Simulation summary

magnesium aluminum germanide Mg2Al3Ge (R-3m, #166)
functional: r2SCAN
average Bader charge of Mg: 1.54 e
average Bader charge of Al: -0.29 e
average Bader charge of Ge: -2.23 e